TiCu3In2 in P4/mmm, tetragonal / AM05 / density of states within about 0.2 eV of the Fermi level: 0.489 states/eV per atom / spin polarisation near the Fermi level: 2.91 % / largest spin moment on one atom: 0.484 μB
VRu3 in Pm-3m, cubic / r2SCAN / density of states within about 0.2 eV of the Fermi level: 1.111 states/eV per atom / mean Fermi velocity: 4.623 10⁵ m/s
cubic Laves phase LaPt2 / r2SCAN / density of states within about 0.2 eV of the Fermi level: 0.377 states/eV per atom
ZrCoPtZn in F-43m, cubic / MS-B86bl / density of states within about 0.2 eV of the Fermi level: 0.319 states/eV per atom / mean Fermi velocity: 5.007 10⁵ m/s / spin polarisation near the Fermi level: 73.67 % / largest spin moment on one atom: 1.378 μB
W2B in I4/mcm, +1.5% biaxial strain in the (110) plane, other dimensions held / OFR2 / density of states within about 0.2 eV of the Fermi level: 0.570 states/eV per atom / energy relative to the unstrained cell: 12.65 meV/atom / mean in-plane stress, positive in tension: 11.18 GPa
HfMoS3Te in P3m1 / vdW-DF2 / density of states within about 0.2 eV of the Fermi level: 0.298 states/eV per atom
half-Heusler MgPtSb in F-43m, cubic, +1% biaxial strain in the (110) plane / r2SCAN-L / density of states within about 0.2 eV of the Fermi level: 0.422 states/eV per atom / mean Fermi velocity: 7.711 10⁵ m/s / energy relative to the unstrained cell: 1.624 meV/atom / mean in-plane stress, positive in tension: 1.266 GPa
BaAuZn2 in R3m, rhombohedral / r2SCAN / density of states within about 0.2 eV of the Fermi level: 0.506 states/eV per atom / mean Fermi velocity: 5.999 10⁵ m/s / Drude plasma energy (mean over directions): 5.038 eV / Drude plasma energy (in the basal plane): 5.854 eV / Drude plasma energy (along c): 2.756 eV / resistivity times mean free path, ρλ (mean over directions): 15.74 10⁻¹⁶ Ω m²
BaZnAlSi2 in I-4m2, tetragonal / HSE06 / density of states within about 0.2 eV of the Fermi level: 0.327 states/eV per atom
Cu2IrGa in P4/mmm, tetragonal / PBEsol / density of states within about 0.2 eV of the Fermi level: 0.296 states/eV per atom / mean Fermi velocity: 6.077 10⁵ m/s / shear modulus (Hill average): 81.90 GPa / Young's modulus (Hill average): 216.9 GPa / elastic constant C11: 281.9 GPa / elastic constant C12: 193.2 GPa
Nb3Ru2Mo4 in P-3m1, trigonal / HSE06 (remark: doubtful) / density of states within about 0.2 eV of the Fermi level: 0.736 states/eV per atom
NiInSn in I4/mmm, tetragonal / HSE06 / density of states within about 0.2 eV of the Fermi level: 0.270 states/eV per atom / shear modulus (Hill average): 45.90 GPa / Young's modulus (Hill average): 117.7 GPa / elastic constant C11: 144.2 GPa / elastic constant C12: 62.34 GPa / elastic constant C13: 47.90 GPa
Zr3Cu2 in I4/mmm, tetragonal / mBEEF / density of states within about 0.2 eV of the Fermi level: 0.753 states/eV per atom
TiMo3C2P2 in P3m1, trigonal / HSE03+SOC / density of states within about 0.2 eV of the Fermi level: 0.394 states/eV per atom
Nb3Se2 in I4/mmm, tetragonal / rVV10 / density of states within about 0.2 eV of the Fermi level: 0.459 states/eV per atom / shear modulus (Hill average): 38.19 GPa / Young's modulus (Hill average): 97.14 GPa / elastic constant C11: 256.6 GPa / elastic constant C12: 80.26 GPa / elastic constant C13: 17.03 GPa
CoPdAg2In in P3m1, trigonal, +2.4% biaxial strain in the (0001) plane, other dimensions held / r2SCAN+rVV10 / density of states within about 0.2 eV of the Fermi level: 0.500 states/eV per atom / spin polarisation near the Fermi level: -26.06 % / largest spin moment on one atom: 2.114 μB / energy relative to the unstrained cell: 14.81 meV/atom / mean in-plane stress, positive in tension: 5.138 GPa
Pd2Ge in P4/nmm, tetragonal / r2SCAN / density of states within about 0.2 eV of the Fermi level: 0.171 states/eV per atom / Drude plasma energy (mean over directions): 3.210 eV / Drude plasma energy (in the basal plane): 3.390 eV / Drude plasma energy (along c): 2.815 eV / resistivity times mean free path, ρλ (mean over directions): 30.61 10⁻¹⁶ Ω m² / resistivity times mean free path, ρλ (in the basal plane): 26.16 10⁻¹⁶ Ω m²
Y2AgGa in P4/mmm, tetragonal, on the lattice of Y2CuGa / MS2 / density of states within about 0.2 eV of the Fermi level: 0.637 states/eV per atom / mean Fermi velocity: 3.748 10⁵ m/s
RhSn2 in Fm-3m, +2% biaxial strain in the (001) plane, other dimensions held / HISS / density of states within about 0.2 eV of the Fermi level: 0.304 states/eV per atom / mean Fermi velocity: 10.23 10⁵ m/s / energy relative to the unstrained cell: 14.01 meV/atom / mean in-plane stress, positive in tension: 5.014 GPa
ZrAu in P4/nmm / MS2 / density of states within about 0.2 eV of the Fermi level: 0.529 states/eV per atom / mean Fermi velocity: 4.977 10⁵ m/s
TiZrGe in Ima2, on the lattice of TiNbGe / r2SCAN+D3(BJ) / density of states within about 0.2 eV of the Fermi level: 0.461 states/eV per atom
YNiHgGe2 in I-4m2, tetragonal, +0.75% biaxial strain in the (001) plane / r2SCAN-L / density of states within about 0.2 eV of the Fermi level: 0.267 states/eV per atom / energy relative to the unstrained cell: 0.904 meV/atom / mean in-plane stress, positive in tension: 0.934 GPa
HfPd2Ni in I4/mmm, tetragonal / LDA (VWN) / density of states within about 0.2 eV of the Fermi level: 0.546 states/eV per atom / mean Fermi velocity: 3.424 10⁵ m/s
BaSrZn in P4/mmm, tetragonal / r2SCAN+SOC / density of states within about 0.2 eV of the Fermi level: 0.905 states/eV per atom